amorphous In-Ga-Zn oxide (In:Ga:Zn = 2:1:3), O atom (neighbours Zn at 1.92 Å (which has 4 O), Zn at 2.01 Å (5 O), In at 2.03 Å (6 O), In at 2.54 Å (5 O)), defect-free, quenched sample 4, 1 eV broadening, energy scale calibrated to ZnO's measured peak by r2SCAN with half a core hole (remark: such values missed their lab check; a learned potential made the glass) -> O K-edge absorption onset at a cross section of 0.25 Mb 531.37 eV, O K-edge XAS centroid (528–548 eV) 538.64 eV, E_peak (O K-edge XAS, peak 1 of 2) 533.4 eV, hν at the 2nd of 2 O K-edge absorption maxima 537.3 eV
ordered Ga0.25Al0.75P (space group No. 215), cobalt atom occupying an aluminum lattice site, an ordered alloy by r2SCAN with HSE06 band edges (remark: such peaks were too low in GaN; this method missed its lab check on levels) -> PL peak position for radiative electron capture by the 0 charge state 1.30 eV
cubic gallium arsenide, tantalum atom occupying a gallium lattice site, charge 0, spin 1, about Td symmetry, nucleus: Ta with 4 As at 2.52 Å, part of the defect and with the most spin by PBEsol on HSE06 geometries (remark: transition-metal guests' couplings missed their lab check; much of the isotropic part may be the PAW potential's error; the PAW potential made test molecules' isotropic parts too large; the orbital term is left out, and may be large; the isotropic part lacks core polarization) -> isotropic hyperfine coupling constant of ¹⁸¹Ta -57.5 MHz
loss of one H atom from adsorbed CH3NCH to the surface, forming CH3NC* and H*, on Si-terminated Mo5Si3(110) by RPBE//rev-vdW-DF2 (remark: the barrier may be too low, as DFT didn't follow the whole path; a much lower path may exist) -> activation barrier relative to the adsorbed reactant 0.87 eV
initially bare Ir(100), after adsorbing 3.4 F per nm², 1.18 nm² cell by r2SCAN+rVV10 (remark: from a provisional projection) -> mean F-Ir ICOHP for added fluorine bonded to 2 Ir -2.28 eV, avg. F-Ir bond order from ICOBI, added F on 2 Ir 0.25
H_i in a-In-W-O (In:W = 5:1), mean over samples, Fermi level at the conduction band minimum, against ½H2 by HSE06 (remark: a learned potential made the glass; the activation energy is too high, to judge by measurements on In-Ga-Zn oxides) -> combined formation (lowest) and long-range migration energy, E_f + E_b, in the +1 charge state 0.46 eV
indium gallium zinc oxide (ZnInGaO4) (space group No. 160), iron atom occupying a gallium lattice site, ordered model, charge +1, 4 unpaired electrons, no free-carrier scattering, 1e20 defects/cm³ by r2SCAN + T-matrix and Boltzmann transport (remark: this method missed its lab check on dopants that give free carriers; the defect's scattering is probably a little low; leaves out scattering by the defect's spin or reorientation; the change in the bonds probably reaches beyond the atoms calculated; the real, disordered material conducts heat much less well) -> lattice contribution to the thermal conductivity in the c direction at 300 K 16.9 W/m·K
a Ge vacancy near the interface of pseudomorphic Si on Si0.75Ge0.25(001), 2.1 Å into the Si0.75Ge0.25 from interface 1, at a site bonded to 4 Si, Fermi level at the VBM of Si0.75Ge0.25, against Ge by HSE06 (remark: one site in one model; not checked against measurements) -> formation energy for a defect charge of +2 4.41 eV, formation energy for a defect charge of +1 4.26 eV, formation energy for a defect charge of -2 5.39 eV